Computed values

Ba5Mn6C2P6 in Pm was studied in DFT (r2SCAN), where its average volume per atom equals 23.2 Å3/atom.
ZnRu2O4 in Fd-3m (kelvin: 600) was studied in PBEsol+DMFT on the frontier bands at 600 K, paramagnetic, where its PM-phase bandgap Eg with the frontier bands treated in DMFT equals 0.0 eV, its mass renormalization m*/m_DFT from DMFT on the frontier bands equals 3.4, its electronic specific heat coefficient per formula unit (frontier-band DMFT) equals 135.0 mJ/(mol K²), its screened local moment along a single axis in paramagnetic frontier-band DMFT equals 0.8 Bohr magnetons and its single-axis instantaneous local moment (frontier-band DMFT) equals 1.02 Bohr magnetons.
Within DFT (r2SCAN), HSSi in P2₁/c, No. 14 is found to have a net magnetization of 0.00 μB/atom.
CI₂La₂ in P-3m1, No. 164 was studied in hybrid DFT (HSE06), where its calculated energy band gap equals 0.94 eV.
Within an independent-particle absorption spectrum (r2SCAN, shifted to HSE06's gap), CsF₆IrMg in Imma, No. 74 (gap: HSE06, wavelength: 589, thickness: 500) is found to have an Abbe number (νd) of 42.7.
Within hybrid DFT (HSE06), hexagonal H₃O₃Tm (remark: 4f levels left out) is found to have a calculated Eg (direct) of 5.49 eV.
Within DFT (r2SCAN), Co₂Mo₄N in Fd-3m, No. 227 is found to have a ρ_calc of 9.74 g/cm3, an energy above the convex hull of competing phases of 39 meV atom⁻¹, a cohesive energy of 5.37 eV atom⁻¹ and a density of states at the Fermi energy of 0.59 per eV per atom.
Within r2SCAN+U, CrGeO₄ in I4₁/a, No. 88 is found to have an average volume per atom of 9.4 Å3/atom.
perovskite GeMnO₃ was studied in r2SCAN+U, where its largest altermagnetic band splitting equals 0.16 eV, its average altermagnetic (AM) splitting of opposite-spin bands equals 0.019 eV and its E(lowest non-altermagnetic order) − E(lowest altermagnetic order) equals 3.6 meV per magnetic atom.
CaPtSi in P2₁/c, No. 14 was studied in DFT (r2SCAN), where its average volume per atom equals 19.9 Å3/atom.
HfOS in R-3m was studied in DFT (r2SCAN), where its net magnetization equals 0.00 μB/atom.
Co₇Fe in R-3m, No. 166 was studied in DFT (r2SCAN), where its average volume per atom equals 10.8 Å3/atom.
Within DFT (r2SCAN), AsAuBa₂ in Fm-3m, No. 225 is found to have a formation enthalpy of -1.14 eV atom⁻¹.
Within r2SCAN, Reuss's bound at 300 K, Al₂Ho in Fd-3m, No. 227 is found to have a r2SCAN Reuss-averaged bulk modulus at 300 K of 84.7 GPa.
Within hybrid DFT (HSE06), Rb2LiYF6 in Fm-3m is found to have a calculated Eg (direct) of 9.34 eV.
Within DFT (r2SCAN), LuYCl6 in R3 is found to have a net magnetization of 0.00 μB/atom.
Ba₄BiO₁₂Pb₃ in P2/m, No. 10 was studied in DFT (r2SCAN), where its average volume per atom equals 16.0 Å3/atom.
Within DFT (r2SCAN), Ga2HfSe4 in P-3m1 is found to have a ρ_calc of 5.77 g/cm3, an energy above the convex hull of competing phases of 0 meV atom⁻¹ and a cohesive energy of 4.23 eV atom⁻¹.
Within DFT (r2SCAN), InLi₅O₄ in C2, No. 5 is found to have a calculated Eg (direct) of 3.07 eV.
Within hybrid DFT (HSE06), AlO₈S₂Tl in P-3m1, No. 164 is found to have an average volume per atom of 14.9 Å3/atom.
Within HSEsol, Al₂BaSiTe₆ in P1, No. 1 is found to have a calculated Eg (direct) of 2.33 eV, a ρ_calc of 4.96 g/cm3 and an energy above the convex hull of competing phases of 34 meV atom⁻¹.
Within DFT (r2SCAN), Al₂InPt₂ in P6₃/mmc, No. 194 is found to have a net magnetization of 0.00 μB/atom.
Within r2SCAN+rVV10, LiInSnTe4 in I-4 is found to have an average volume per atom of 34.8 Å3/atom.
NiHfTa2O8 in Cm was studied in DFT-PBE, where its ρ_calc equals 7.31 g/cm3, its energy above the convex hull of competing phases equals 57 meV atom⁻¹ and its cohesive energy equals 6.97 eV atom⁻¹.
Within r2SCAN+rVV10, NiO₃Pb in Pnma, No. 62 is found to have an average volume per atom of 11.0 Å3/atom.
Within hybrid DFT (HSE06), As₄Ba₃Si₂ in C2/c, No. 15 is found to have a calculated energy band gap of 1.33 eV.
Within DFT (r2SCAN), CrF₆KMn in F-43m, No. 216 is found to have an average volume per atom of 14.3 Å3/atom.
Mn₃Se₄Tl₂ in C222, No. 21 was studied in hybrid DFT (HSE06), where its calculated energy band gap equals 2.09 eV.
Within DFT (r2SCAN), Sr2LuNbO6 in P21/c is found to have a driving force (−ΔE) for reaction with solid Si of 1.26 eV per Si atom and a relative mass increase Δm/m0 for the first Si uptake step of 6.1 %.
Within r2SCAN+rVV10, Gd2NBr2 in R-3m is found to have a largest site-resolved magnetic moment of 7.02 Bohr magnetons, a magnetisation μ0M of 1.48 T, an unsigned degree of spin polarisation at EF of 24 % and an energetic preference for ferromagnetism over the lowest-lying alternative ordering of 0.0 meV per magnetic atom.
Within r2SCAN+rVV10, TaO2Cl in Imm2 is found to have an average volume per atom of 16.8 Å3/atom.
NbO₅V₄ in C2/m, No. 12 was studied in r2SCAN+U, where its ρ_calc equals 5.99 g/cm3.